DFT results

r²SCAN predicts that Ga2PAs (P3m1) has a C33 of 168.9 GPa, a C44 of 46.58 GPa, a Voigt-Reuss-Hill Poisson ratio ν_VRH of 0.230, a Vickers hardness (empirical model) of 7.923 GPa, a polycrystalline P-wave velocity of 5.616 km s⁻¹ and a transverse elastic wave velocity in the polycrystal of 3.326 km s⁻¹. PBEsol gives As3 Ga2 N1 Sc2 (I4/mmm, #139) a C33 of 194.5 GPa and a C44 of 37.30 GPa. PBEsol predicts that Sn (P63/mmc, #194) has a C33 of 82.73 GPa, a C44 of 19.12 GPa, a Voigt-Reuss-Hill Poisson ratio ν_VRH of 0.276, a Vickers hardness (empirical model) of 3.359 GPa, a polycrystalline P-wave velocity of 3.567 km s⁻¹ and a transverse elastic wave velocity in the polycrystal of 1.983 km s⁻¹. In experiments on Sn (I41/amd), the Poisson's ratio is 0.34 (298 K), the Vickers hardness is 0.05 GPa and the transverse speed of sound is 1594 m/s, or 1.594 km/s (293 K). In experiments on Sn (phase not stated), the longitudinal speed of sound is 3.32 km/s (bulk (plate) velocity). r²SCAN gives Al1 O6 Y3 (R3, #146) a C33 of 183.3 GPa, a C44 of 77.10 GPa, a Voigt-Reuss-Hill Poisson ratio ν_VRH of 0.297, a polycrystalline P-wave velocity of 7.022 km s⁻¹, a transverse elastic wave velocity in the polycrystal of 3.776 km s⁻¹ and a Debye temperature from elastic constants of 539.3 K. r²SCAN gives chalcopyrite ZnSnAs2 a C33 of 96.53 GPa, a C44 of 47.53 GPa, a Voigt-Reuss-Hill Poisson ratio ν_VRH of 0.257, a polycrystalline P-wave velocity of 4.493 km s⁻¹, a transverse elastic wave velocity in the polycrystal of 2.569 km s⁻¹ and a Debye temperature from elastic constants of 289.8 K. Experimentally, it has a transverse speed of sound of 2.49 km/s and a Debye temperature of 271 K (chalcopyrite). PBEsol gives Ni1 Ru1 Si4 (P4/mmm, #123) a C33 of 223.2 GPa, a C44 of 71.49 GPa, a free-carrier plasma energy averaged over all directions of 5.118 eV, a Drude ħω_p (ab-plane component) of 5.432 eV, a Drude plasma energy ħω_p along the c axis of 4.423 eV and a directionally averaged resistivity–mean free path product of 13.00 10⁻¹⁶ Ω m². r²SCAN predicts that InAlP2 (P-4m2) has a C33 of 114.2 GPa and a C44 of 54.16 GPa. PBE gives Cl6 Cs1 Ti1 Tl1 (P3m1, #156) a C33 of 5.19 GPa, a C44 of 1.16 GPa, a Voigt-Reuss-Hill Poisson ratio ν_VRH of 0.326, a polycrystalline P-wave velocity of 1.810 km s⁻¹, a transverse elastic wave velocity in the polycrystal of 0.920 km s⁻¹ and a Debye temperature from elastic constants of 96.21 K.